Simulation summary

Q: What does r²SCAN give for Ti₅Ir (P4/mmm)?
A: The volumetric mass density is 7.300 g/cm³, the mean distance to the closest neighbouring atom is 2.752 Å, the unit-cell edge length a is 3.039 Å, the c-axis length is 10.63 Å and the minimum Ir–neighbor distance d_min is 2.676 Å.

Task: estimate the HSE06+D3 result for Kr (Fm-3m).
Answer: volumetric mass density 2.551 g/cm³, mean distance to the closest neighbouring atom 4.257 Å, unit-cell edge length a 6.020 Å and minimum Kr–neighbor distance d_min 4.257 Å
In the lab, Kr (Fm-3m) shows a = 5.71 Å (fcc, 92 K). In the lab, Kr (solid, Fm-3m) shows a density of 3.09 g/cm³ (solidified gas).

Q: What does r²SCAN give for V7Ag (I4/mmm)?
A: The volumetric mass density is 7.021 g/cm³, the mean distance to the closest neighbouring atom is 2.556 Å, the unit-cell edge length a is 4.246 Å, the c-axis length is 12.19 Å and the average nearest-neighbor distance at the 8-coordinate Ag site is 2.670 Å.

Q: What does HSE give for xenotime-type LuPO₄?
A: The volumetric mass density is 6.457 g/cm³, the mean distance to the closest neighbouring atom is 1.658 Å, the unit-cell edge length a is 6.826 Å, the c-axis length is 5.961 Å and the average nearest-neighbor distance at the 4-coordinate P site is 1.534 Å.
Experimentally, it has a density of 6.5 g/cm³ (single crystal, Ce-activated) and a = 6.798, c = 5.961 Å (zircon).

Task: estimate the r²SCAN result for ZrRuFeSi (F-43m).
Answer: volumetric mass density 8.260 g/cm³, mean distance to the closest neighbouring atom 2.622 Å, unit-cell edge length a 6.056 Å and average nearest-neighbor distance at the 8-coordinate Si site 2.622 Å

Task: estimate the r²SCAN result for Cu₄TiPbS₄Se₂ (Cm).
Answer: volumetric mass density 5.302 g/cm³, mean distance to the closest neighbouring atom 2.320 Å, unit-cell edge length a 6.758 Å, b-axis length 11.62 Å, c-axis length 6.698 Å and cell angle beta (conventional cell) 108.6 °

Task: estimate the r²SCAN result for Co₂ScO₆ (P-31m).
Answer: volumetric mass density 4.841 g/cm³, mean distance to the closest neighbouring atom 1.867 Å, unit-cell edge length a 4.785 Å, c-axis length 4.477 Å and average nearest-neighbor distance at the 6-coordinate Sc site 2.121 Å

Q: What does GGA-PBEsol give for NbTe (P6₃/mmc)?
A: The volumetric mass density is 8.047 g/cm³, the mean distance to the closest neighbouring atom is 2.765 Å, the unit-cell edge length a is 4.466 Å, the c-axis length is 5.270 Å and the average nearest-neighbor distance at the 8-coordinate Nb site is 2.830 Å.

Task: estimate the rev-vdW-DF2 result for CuIrBr6 (C2/m).
Answer: volumetric mass density 5.871 g/cm³, mean distance to the closest neighbouring atom 2.446 Å, unit-cell edge length a 6.612 Å, b-axis length 10.46 Å, c-axis length 6.585 Å and cell angle beta (conventional cell) 114.1 °

Q: What does r²SCAN give for Bi₂MoO₆ (Aea2)?
A: The volumetric mass density is 8.001 g/cm³, the mean distance to the closest neighbouring atom is 1.974 Å, the unit-cell edge length a is 5.565 Å, the b-axis length is 16.32 Å, the c-axis length is 5.574 Å and the average nearest-neighbor distance at the 6-coordinate Mo site is 1.964 Å.
In the lab, Bi2MoO6 (γ, koechlinite, Pca21) shows a density of 8.26 g/cm³ (pycnometry).

Task: estimate the HSE result for NaAg₃HfS₄ (Ima2).
Answer: volumetric mass density 4.780 g/cm³, mean distance to the closest neighbouring atom 2.509 Å, unit-cell edge length a 7.978 Å, b-axis length 9.873 Å and c-axis length 11.53 Å

Task: estimate the r²SCAN result for Ti3NbAlCo (Amm2).
Answer: volumetric mass density 5.674 g/cm³, mean distance to the closest neighbouring atom 2.682 Å, unit-cell edge length a 6.180 Å, b-axis length 4.528 Å, c-axis length 13.49 Å and average distance from the Nb site to its first coordination shell 2.838 Å

Q: What does HSE give for Cd₃Be₂Se₅ (Imm2)?
A: The volumetric mass density is 5.291 g/cm³, the mean distance to the closest neighbouring atom is 2.370 Å, the unit-cell edge length a is 3.984 Å, the b-axis length is 20.08 Å, the c-axis length is 5.885 Å and the average nearest-neighbor distance at the 4-coordinate Be site is 2.278 Å.

Task: estimate the GGA-PBEsol result for ordered Zr₀.₂₅Hf₀.₇₅N (Cmmm).
Answer: volumetric mass density 12.38 g/cm³, mean distance to the closest neighbouring atom 2.238 Å, unit-cell edge length a 6.374 Å, b-axis length 9.016 Å, c-axis length 3.186 Å and average nearest-neighbor distance at the 6-coordinate Hf site 2.244 Å

Task: estimate the GGA-PBEsol result for SrZnSSe (R3m).
Answer: volumetric mass density 4.928 g/cm³, mean distance to the closest neighbouring atom 2.721 Å, unit-cell edge length a 3.997 Å, c-axis length 19.29 Å and average nearest-neighbor distance at the 6-coordinate Zn site 2.666 Å

Q: What does GGA-PBEsol give for FeAu₉Zn₂ (P4/mmm)?
A: The volumetric mass density is 16.58 g/cm³, the mean distance to the closest neighbouring atom is 2.840 Å, the unit-cell edge length a is 4.021 Å, the c-axis length is 12.14 Å and the average nearest-neighbor distance at the 12-coordinate Au site is 2.849 Å.